[HSEsol] zirconium ditelluride (space group R3̄m): computed bandgap energy = 0.00 eV
[BEEF-vdW] V₇Mo₂ (space group C2/m): computed bandgap energy = 0.00 eV
[GGA-PBEsol] Hg₄Sn₄S₂Te₅Se (space group P2/m): computed bandgap energy = 0.00 eV
[AM05] Cs₃NaSe₄ (space group Immm), at the lattice parameters of Cs₃NaTe₄: computed bandgap energy = 0.70 eV
[HSE] ZnPbSi₄N₂ (space group P6̄m2), at the lattice parameters of ZnPbGe₄N₂: computed bandgap energy = 0.00 eV
[GGA-PBEsol] ScZr₄TiGe₄ (space group P4/m), at the lattice parameters of ScZr₄TiSi₄: computed bandgap energy = 0.00 eV
[HSE] URh₂Ge₂ (space group P4/nmm) (remark: not the ground state): computed bandgap energy = 0.00 eV; vs experiment: URh2Ge2 (phase not stated): band gap 0 eV (a metal, no gap)
[HSE] Cs₃TlF₄ (space group R3m): computed bandgap energy = 5.21 eV
[GGA-PBEsol] Mo₂Al₃ (space group I4/mmm), (001)-plane biaxial strain: +2.4%, cell clamped out of plane: computed bandgap energy = 0.00 eV
[HSE06+D3(BJ)] C₂H₅N₃O₃ (space group Cc), at 4 GPa: computed bandgap energy = 4.56 eV
[r2SCAN+rVV10] Te2Se (space group P63mc), +3% uniaxial strain along [0001]: computed bandgap energy = 0.69 eV
[HISS] CHN (space group I4mm), at 4 GPa: computed bandgap energy = 8.44 eV
[HLE16] K2CuC2O6 (space group Fdd2), at 9 GPa: computed bandgap energy = 0.98 eV
[r²SCAN] Ca₃Cu₂O₅ (space group Immm), -1% biaxial strain parallel to (010): computed bandgap energy = 0.00 eV
[HSEsol] K₂In₂S₃Te (space group C2), +2% biaxial strain parallel to (010): computed bandgap energy = 2.64 eV
[r²SCAN] AgAlSiTe₄ (space group I4̄), under uniaxial strain of +2.4% in the [001] direction: computed bandgap energy = 1.49 eV